Computed values

Calculations on Sc5Hf5Ge6 (Amm2) with a learned potential, on slabs that it relaxed and DFT didn't yield a Wulff-averaged surface energy from slabs optimized by a machine learning interatomic potential without DFT relaxation of 1.90 J/m^2, a fractional contribution of the dominant facet family to the Wulff surface area, using MLFF-relaxed rather than DFT-relaxed slabs of 20 %, a flatness of the Wulff polyhedron based on surface slabs relaxed only with a machine-learned force field of 1.099, an elongation of the Wulff polyhedron based on surface slabs relaxed by a machine-learned force field instead of DFT of 1 and a sphericity Ψ of the Wulff construction from slabs optimized with a machine-learned interatomic potential and not with DFT of 0.97.
Calculations on wakefieldite (yttrium orthovanadate) with a learned potential, on slabs that it relaxed and DFT didn't yield a Wulff-averaged surface energy from slabs optimized by a machine learning interatomic potential without DFT relaxation of 0.90 J/m^2, a fractional contribution of the dominant facet family to the Wulff surface area, using MLFF-relaxed rather than DFT-relaxed slabs of 62 %, a flatness of the Wulff polyhedron based on surface slabs relaxed only with a machine-learned force field of 1, an elongation of the Wulff polyhedron based on surface slabs relaxed by a machine-learned force field instead of DFT of 1.7 and a sphericity Ψ of the Wulff construction from slabs optimized with a machine-learned interatomic potential and not with DFT of 0.847.
Calculations on DyCr6Ge6 (Amm2) with a learned potential, on slabs that it relaxed and DFT didn't yield a Wulff-averaged surface energy from slabs optimized by a machine learning interatomic potential without DFT relaxation of 1.87 J/m^2, a fractional contribution of the dominant facet family to the Wulff surface area, using MLFF-relaxed rather than DFT-relaxed slabs of 28 %, a flatness of the Wulff polyhedron based on surface slabs relaxed only with a machine-learned force field of 1.026, an elongation of the Wulff polyhedron based on surface slabs relaxed by a machine-learned force field instead of DFT of 1.03 and a sphericity Ψ of the Wulff construction from slabs optimized with a machine-learned interatomic potential and not with DFT of 0.96.
Calculations on Ca6ZrS8 (Fm-3m) with a learned potential, on slabs that it relaxed and DFT didn't yield a Wulff-averaged surface energy from slabs optimized by a machine learning interatomic potential without DFT relaxation of 0.61 J/m^2, a fractional contribution of the dominant facet family to the Wulff surface area, using MLFF-relaxed rather than DFT-relaxed slabs of 100 %, a flatness of the Wulff polyhedron based on surface slabs relaxed only with a machine-learned force field of 1, an elongation of the Wulff polyhedron based on surface slabs relaxed by a machine-learned force field instead of DFT of 1 and a sphericity Ψ of the Wulff construction from slabs optimized with a machine-learned interatomic potential and not with DFT of 0.81.
Calculations on Ba2HfO4 (I4/mmm) (face: (1 0 0)) with a learned potential, on slabs that it relaxed and DFT didn't yield a Wulff-averaged surface energy from slabs optimized by a machine learning interatomic potential without DFT relaxation of 0.99 J/m^2, a fractional contribution of the dominant facet family to the Wulff surface area, using MLFF-relaxed rather than DFT-relaxed slabs of 43 %, a flatness of the Wulff polyhedron based on surface slabs relaxed only with a machine-learned force field of 1.506, an elongation of the Wulff polyhedron based on surface slabs relaxed by a machine-learned force field instead of DFT of 1, a sphericity Ψ of the Wulff construction from slabs optimized with a machine-learned interatomic potential and not with DFT of 0.86 and an area fraction of {100} facets in the Wulff shape (MLIP-relaxed slabs, no DFT relaxation) of 14 %.
Calculations on LiCuVO4 (Imma) with a learned potential, on slabs that it relaxed and DFT didn't yield a Wulff-averaged surface energy from slabs optimized by a machine learning interatomic potential without DFT relaxation of 0.818 J/m^2, a fractional contribution of the dominant facet family to the Wulff surface area, using MLFF-relaxed rather than DFT-relaxed slabs of 43 %, a flatness of the Wulff polyhedron based on surface slabs relaxed only with a machine-learned force field of 1.56, an elongation of the Wulff polyhedron based on surface slabs relaxed by a machine-learned force field instead of DFT of 1.15 and a sphericity Ψ of the Wulff construction from slabs optimized with a machine-learned interatomic potential and not with DFT of 0.86.
With a learned potential, on slabs that it relaxed and DFT didn't, we obtain for Cd2Pb2As3N (C2) (face: (1 0 0)) a Wulff-averaged surface energy from slabs optimized by a machine learning interatomic potential without DFT relaxation of 0.53 J/m^2, a fractional contribution of the dominant facet family to the Wulff surface area, using MLFF-relaxed rather than DFT-relaxed slabs of 24 %, a flatness of the Wulff polyhedron based on surface slabs relaxed only with a machine-learned force field of 1.125, an elongation of the Wulff polyhedron based on surface slabs relaxed by a machine-learned force field instead of DFT of 1.08, a sphericity Ψ of the Wulff construction from slabs optimized with a machine-learned interatomic potential and not with DFT of 0.95 and an area fraction of {100} facets in the Wulff shape (MLIP-relaxed slabs, no DFT relaxation) of 17 %.
Calculations on Zr6MnBi2 (P-62m) with a learned potential, on slabs that it relaxed and DFT didn't yield a Wulff-averaged surface energy from slabs optimized by a machine learning interatomic potential without DFT relaxation of 1.561 J/m^2, a fractional contribution of the dominant facet family to the Wulff surface area, using MLFF-relaxed rather than DFT-relaxed slabs of 37 %, a flatness of the Wulff polyhedron based on surface slabs relaxed only with a machine-learned force field of 1, an elongation of the Wulff polyhedron based on surface slabs relaxed by a machine-learned force field instead of DFT of 1.16 and a sphericity Ψ of the Wulff construction from slabs optimized with a machine-learned interatomic potential and not with DFT of 0.96.
With a learned potential, on slabs that it relaxed and DFT didn't, we obtain for farringtonite trimagnesium phosphate a Wulff-averaged surface energy from slabs optimized by a machine learning interatomic potential without DFT relaxation of 0.96 J/m^2, a fractional contribution of the dominant facet family to the Wulff surface area, using MLFF-relaxed rather than DFT-relaxed slabs of 45 %, a flatness of the Wulff polyhedron based on surface slabs relaxed only with a machine-learned force field of 1, an elongation of the Wulff polyhedron based on surface slabs relaxed by a machine-learned force field instead of DFT of 1.351 and a sphericity Ψ of the Wulff construction from slabs optimized with a machine-learned interatomic potential and not with DFT of 0.91.
Calculations on PdAl3 (P21/m) with a learned potential, on slabs that it relaxed and DFT didn't yield a Wulff-averaged surface energy from slabs optimized by a machine learning interatomic potential without DFT relaxation of 1.35 J/m^2, a fractional contribution of the dominant facet family to the Wulff surface area, using MLFF-relaxed rather than DFT-relaxed slabs of 11 %, a flatness of the Wulff polyhedron based on surface slabs relaxed only with a machine-learned force field of 1.14, an elongation of the Wulff polyhedron based on surface slabs relaxed by a machine-learned force field instead of DFT of 1.03 and a sphericity Ψ of the Wulff construction from slabs optimized with a machine-learned interatomic potential and not with DFT of 0.97.
Calculations on Li2Pd2H (P4/mmm) (face: (0 0 1)) with a learned potential, on slabs that it relaxed and DFT didn't yield a Wulff-averaged surface energy from slabs optimized by a machine learning interatomic potential without DFT relaxation of 1.16 J/m^2, a fractional contribution of the dominant facet family to the Wulff surface area, using MLFF-relaxed rather than DFT-relaxed slabs of 51 %, a flatness of the Wulff polyhedron based on surface slabs relaxed only with a machine-learned force field of 1.07, an elongation of the Wulff polyhedron based on surface slabs relaxed by a machine-learned force field instead of DFT of 1, a sphericity Ψ of the Wulff construction from slabs optimized with a machine-learned interatomic potential and not with DFT of 0.95 and an area fraction of {001} facets in the Wulff shape (MLIP-relaxed slabs, no DFT relaxation) of 8.3 %.
With a learned potential, on slabs that it relaxed and DFT didn't, we obtain for KBrF4 (potassium tetrafluorobromate(III)) (I4/mcm) (face: (0 0 1)) a Wulff-averaged surface energy from slabs optimized by a machine learning interatomic potential without DFT relaxation of 0.23 J/m^2, a fractional contribution of the dominant facet family to the Wulff surface area, using MLFF-relaxed rather than DFT-relaxed slabs of 63 %, a flatness of the Wulff polyhedron based on surface slabs relaxed only with a machine-learned force field of 1, an elongation of the Wulff polyhedron based on surface slabs relaxed by a machine-learned force field instead of DFT of 1.291, a sphericity Ψ of the Wulff construction from slabs optimized with a machine-learned interatomic potential and not with DFT of 0.89 and an area fraction of {001} facets in the Wulff shape (MLIP-relaxed slabs, no DFT relaxation) of 0.00 %.
Calculations on Y5Mo2O12 (C2/m) (face: (0 0 1)) with a learned potential, on slabs that it relaxed and DFT didn't yield a Wulff-averaged surface energy from slabs optimized by a machine learning interatomic potential without DFT relaxation of 1.34 J/m^2, a fractional contribution of the dominant facet family to the Wulff surface area, using MLFF-relaxed rather than DFT-relaxed slabs of 52 %, a flatness of the Wulff polyhedron based on surface slabs relaxed only with a machine-learned force field of 1.17, an elongation of the Wulff polyhedron based on surface slabs relaxed by a machine-learned force field instead of DFT of 1.16, a sphericity Ψ of the Wulff construction from slabs optimized with a machine-learned interatomic potential and not with DFT of 0.90 and an area fraction of {001} facets in the Wulff shape (MLIP-relaxed slabs, no DFT relaxation) of 0.00 %.
With a learned potential, on slabs that it relaxed and DFT didn't, we obtain for W2B (ditungsten boride) (I4/mcm) a Wulff-averaged surface energy from slabs optimized by a machine learning interatomic potential without DFT relaxation of 3.82 J/m^2, a fractional contribution of the dominant facet family to the Wulff surface area, using MLFF-relaxed rather than DFT-relaxed slabs of 57 %, a flatness of the Wulff polyhedron based on surface slabs relaxed only with a machine-learned force field of 1.01, an elongation of the Wulff polyhedron based on surface slabs relaxed by a machine-learned force field instead of DFT of 1 and a sphericity Ψ of the Wulff construction from slabs optimized with a machine-learned interatomic potential and not with DFT of 0.97.
With a learned potential, on slabs that it relaxed and DFT didn't, we obtain for Ti5Co2Zn4 (I4/mmm) a Wulff-averaged surface energy from slabs optimized by a machine learning interatomic potential without DFT relaxation of 1.81 J/m^2, a fractional contribution of the dominant facet family to the Wulff surface area, using MLFF-relaxed rather than DFT-relaxed slabs of 31 %, a flatness of the Wulff polyhedron based on surface slabs relaxed only with a machine-learned force field of 1.426, an elongation of the Wulff polyhedron based on surface slabs relaxed by a machine-learned force field instead of DFT of 1 and a sphericity Ψ of the Wulff construction from slabs optimized with a machine-learned interatomic potential and not with DFT of 0.91.
With a learned potential, on slabs that it relaxed and DFT didn't, we obtain for Sc2MgHf (P4/mmm) a Wulff-averaged surface energy from slabs optimized by a machine learning interatomic potential without DFT relaxation of 1.38 J/m^2, a fractional contribution of the dominant facet family to the Wulff surface area, using MLFF-relaxed rather than DFT-relaxed slabs of 24 %, a flatness of the Wulff polyhedron based on surface slabs relaxed only with a machine-learned force field of 1.23, an elongation of the Wulff polyhedron based on surface slabs relaxed by a machine-learned force field instead of DFT of 1 and a sphericity Ψ of the Wulff construction from slabs optimized with a machine-learned interatomic potential and not with DFT of 0.95.
With a learned potential, on slabs that it relaxed and DFT didn't, we obtain for Cu2GaAlTe4 (I-4) a Wulff-averaged surface energy from slabs optimized by a machine learning interatomic potential without DFT relaxation of 0.53 J/m^2, a fractional contribution of the dominant facet family to the Wulff surface area, using MLFF-relaxed rather than DFT-relaxed slabs of 45 %, a flatness of the Wulff polyhedron based on surface slabs relaxed only with a machine-learned force field of 1, an elongation of the Wulff polyhedron based on surface slabs relaxed by a machine-learned force field instead of DFT of 1.228 and a sphericity Ψ of the Wulff construction from slabs optimized with a machine-learned interatomic potential and not with DFT of 0.93.
Calculations on InSn2S4 (Cmmm) with a learned potential, on slabs that it relaxed and DFT didn't yield a Wulff-averaged surface energy from slabs optimized by a machine learning interatomic potential without DFT relaxation of 0.30 J/m^2, a fractional contribution of the dominant facet family to the Wulff surface area, using MLFF-relaxed rather than DFT-relaxed slabs of 46 %, a flatness of the Wulff polyhedron based on surface slabs relaxed only with a machine-learned force field of 1.362, an elongation of the Wulff polyhedron based on surface slabs relaxed by a machine-learned force field instead of DFT of 1.31 and a sphericity Ψ of the Wulff construction from slabs optimized with a machine-learned interatomic potential and not with DFT of 0.88.
With a learned potential, on slabs that it relaxed and DFT didn't, we obtain for β-magnesium molybdate a Wulff-averaged surface energy from slabs optimized by a machine learning interatomic potential without DFT relaxation of 0.44 J/m^2, a fractional contribution of the dominant facet family to the Wulff surface area, using MLFF-relaxed rather than DFT-relaxed slabs of 70 %, a flatness of the Wulff polyhedron based on surface slabs relaxed only with a machine-learned force field of 1.02, an elongation of the Wulff polyhedron based on surface slabs relaxed by a machine-learned force field instead of DFT of 1.552 and a sphericity Ψ of the Wulff construction from slabs optimized with a machine-learned interatomic potential and not with DFT of 0.80.
Calculations on CaAuGe (Pnma) with a learned potential, on slabs that it relaxed and DFT didn't yield a Wulff-averaged surface energy from slabs optimized by a machine learning interatomic potential without DFT relaxation of 1.07 J/m^2, a fractional contribution of the dominant facet family to the Wulff surface area, using MLFF-relaxed rather than DFT-relaxed slabs of 34 %, a flatness of the Wulff polyhedron based on surface slabs relaxed only with a machine-learned force field of 1.187, an elongation of the Wulff polyhedron based on surface slabs relaxed by a machine-learned force field instead of DFT of 1.13 and a sphericity Ψ of the Wulff construction from slabs optimized with a machine-learned interatomic potential and not with DFT of 0.94.
Calculations on α-NaVO3 (C2/c) with a learned potential, on slabs that it relaxed and DFT didn't yield a Wulff-averaged surface energy from slabs optimized by a machine learning interatomic potential without DFT relaxation of 0.45 J/m^2, a fractional contribution of the dominant facet family to the Wulff surface area, using MLFF-relaxed rather than DFT-relaxed slabs of 53 %, a flatness of the Wulff polyhedron based on surface slabs relaxed only with a machine-learned force field of 1.01, an elongation of the Wulff polyhedron based on surface slabs relaxed by a machine-learned force field instead of DFT of 1.5 and a sphericity Ψ of the Wulff construction from slabs optimized with a machine-learned interatomic potential and not with DFT of 0.88.
With a learned potential, on slabs that it relaxed and DFT didn't, we obtain for MnCoB3 (Cmcm) a Wulff-averaged surface energy from slabs optimized by a machine learning interatomic potential without DFT relaxation of 2.41 J/m^2, a fractional contribution of the dominant facet family to the Wulff surface area, using MLFF-relaxed rather than DFT-relaxed slabs of 63 %, a flatness of the Wulff polyhedron based on surface slabs relaxed only with a machine-learned force field of 1.071, an elongation of the Wulff polyhedron based on surface slabs relaxed by a machine-learned force field instead of DFT of 1.11 and a sphericity Ψ of the Wulff construction from slabs optimized with a machine-learned interatomic potential and not with DFT of 0.92.
With a learned potential, on slabs that it relaxed and DFT didn't, we obtain for AgGe2As3 (Cc) a Wulff-averaged surface energy from slabs optimized by a machine learning interatomic potential without DFT relaxation of 0.662 J/m^2, a fractional contribution of the dominant facet family to the Wulff surface area, using MLFF-relaxed rather than DFT-relaxed slabs of 26 %, a flatness of the Wulff polyhedron based on surface slabs relaxed only with a machine-learned force field of 1.14, an elongation of the Wulff polyhedron based on surface slabs relaxed by a machine-learned force field instead of DFT of 1.01 and a sphericity Ψ of the Wulff construction from slabs optimized with a machine-learned interatomic potential and not with DFT of 0.95.
Calculations on ScTi (P-6m2) with a learned potential, on slabs that it relaxed and DFT didn't yield a Wulff-averaged surface energy from slabs optimized by a machine learning interatomic potential without DFT relaxation of 1.754 J/m^2, a fractional contribution of the dominant facet family to the Wulff surface area, using MLFF-relaxed rather than DFT-relaxed slabs of 26 %, a flatness of the Wulff polyhedron based on surface slabs relaxed only with a machine-learned force field of 1, an elongation of the Wulff polyhedron based on surface slabs relaxed by a machine-learned force field instead of DFT of 1.04 and a sphericity Ψ of the Wulff construction from slabs optimized with a machine-learned interatomic potential and not with DFT of 0.98.
With a learned potential, on slabs that it relaxed and DFT didn't, we obtain for TbTiP (P4/nmm) a Wulff-averaged surface energy from slabs optimized by a machine learning interatomic potential without DFT relaxation of 1.62 J/m^2, a fractional contribution of the dominant facet family to the Wulff surface area, using MLFF-relaxed rather than DFT-relaxed slabs of 30 %, a flatness of the Wulff polyhedron based on surface slabs relaxed only with a machine-learned force field of 1.47, an elongation of the Wulff polyhedron based on surface slabs relaxed by a machine-learned force field instead of DFT of 1 and a sphericity Ψ of the Wulff construction from slabs optimized with a machine-learned interatomic potential and not with DFT of 0.93.
With a learned potential, on slabs that it relaxed and DFT didn't, we obtain for CsGaSe3 (P21/c) a Wulff-averaged surface energy from slabs optimized by a machine learning interatomic potential without DFT relaxation of 0.24 J/m^2, a fractional contribution of the dominant facet family to the Wulff surface area, using MLFF-relaxed rather than DFT-relaxed slabs of 48 %, a flatness of the Wulff polyhedron based on surface slabs relaxed only with a machine-learned force field of 1.1, an elongation of the Wulff polyhedron based on surface slabs relaxed by a machine-learned force field instead of DFT of 2.622 and a sphericity Ψ of the Wulff construction from slabs optimized with a machine-learned interatomic potential and not with DFT of 0.82.
With a learned potential, on slabs that it relaxed and DFT didn't, we obtain for Ta4Ni3 (P6/mmm) a Wulff-averaged surface energy from slabs optimized by a machine learning interatomic potential without DFT relaxation of 2.90 J/m^2, a fractional contribution of the dominant facet family to the Wulff surface area, using MLFF-relaxed rather than DFT-relaxed slabs of 34 %, a flatness of the Wulff polyhedron based on surface slabs relaxed only with a machine-learned force field of 1.12, an elongation of the Wulff polyhedron based on surface slabs relaxed by a machine-learned force field instead of DFT of 1 and a sphericity Ψ of the Wulff construction from slabs optimized with a machine-learned interatomic potential and not with DFT of 0.98.
Calculations on Hf2CoCuGe2 (P3m1) with a learned potential, on slabs that it relaxed and DFT didn't yield a Wulff-averaged surface energy from slabs optimized by a machine learning interatomic potential without DFT relaxation of 2.243 J/m^2, a fractional contribution of the dominant facet family to the Wulff surface area, using MLFF-relaxed rather than DFT-relaxed slabs of 18 %, a flatness of the Wulff polyhedron based on surface slabs relaxed only with a machine-learned force field of 1.11, an elongation of the Wulff polyhedron based on surface slabs relaxed by a machine-learned force field instead of DFT of 1 and a sphericity Ψ of the Wulff construction from slabs optimized with a machine-learned interatomic potential and not with DFT of 0.97.
Calculations on orthorhombic BaSi2 (Pnma) with a learned potential, on slabs that it relaxed and DFT didn't yield a Wulff-averaged surface energy from slabs optimized by a machine learning interatomic potential without DFT relaxation of 0.64 J/m^2, a fractional contribution of the dominant facet family to the Wulff surface area, using MLFF-relaxed rather than DFT-relaxed slabs of 21 %, a flatness of the Wulff polyhedron based on surface slabs relaxed only with a machine-learned force field of 1.04, an elongation of the Wulff polyhedron based on surface slabs relaxed by a machine-learned force field instead of DFT of 1.015 and a sphericity Ψ of the Wulff construction from slabs optimized with a machine-learned interatomic potential and not with DFT of 0.96.
With a learned potential, on slabs that it relaxed and DFT didn't, we obtain for β-manganese pyrovanadate a Wulff-averaged surface energy from slabs optimized by a machine learning interatomic potential without DFT relaxation of 0.67 J/m^2, a fractional contribution of the dominant facet family to the Wulff surface area, using MLFF-relaxed rather than DFT-relaxed slabs of 38 %, a flatness of the Wulff polyhedron based on surface slabs relaxed only with a machine-learned force field of 1.18, an elongation of the Wulff polyhedron based on surface slabs relaxed by a machine-learned force field instead of DFT of 1.139 and a sphericity Ψ of the Wulff construction from slabs optimized with a machine-learned interatomic potential and not with DFT of 0.92.
Calculations on GaGe2Bi (I-42d) with a learned potential, on slabs that it relaxed and DFT didn't yield a Wulff-averaged surface energy from slabs optimized by a machine learning interatomic potential without DFT relaxation of 0.712 J/m^2, a fractional contribution of the dominant facet family to the Wulff surface area, using MLFF-relaxed rather than DFT-relaxed slabs of 49 %, a flatness of the Wulff polyhedron based on surface slabs relaxed only with a machine-learned force field of 1, an elongation of the Wulff polyhedron based on surface slabs relaxed by a machine-learned force field instead of DFT of 1.01 and a sphericity Ψ of the Wulff construction from slabs optimized with a machine-learned interatomic potential and not with DFT of 0.95.
With a learned potential, on slabs that it relaxed and DFT didn't, we obtain for Cr2F5 (chromium(II,III) fluoride) (C2/c) a Wulff-averaged surface energy from slabs optimized by a machine learning interatomic potential without DFT relaxation of 0.81 J/m^2, a fractional contribution of the dominant facet family to the Wulff surface area, using MLFF-relaxed rather than DFT-relaxed slabs of 29 %, a flatness of the Wulff polyhedron based on surface slabs relaxed only with a machine-learned force field of 1.2, an elongation of the Wulff polyhedron based on surface slabs relaxed by a machine-learned force field instead of DFT of 1.12 and a sphericity Ψ of the Wulff construction from slabs optimized with a machine-learned interatomic potential and not with DFT of 0.92.